one Ca atom on a free-standing trigonal-prismatic (1H) TaS2 monolayer missing one S atom from its upper face (where it lands from above) was studied in rev-vdW-DF2, where its atoms-in-molecules (AIM) charge on Ca equals 1.46 e, its Hirshfeld magnetic moment of Ca equals 0.00 μB, its total spin moment of the cell equals 0 μB, its closest Ca–S distance equals 2.59 Å and its closest Ca–Ta distance equals 3.55 Å.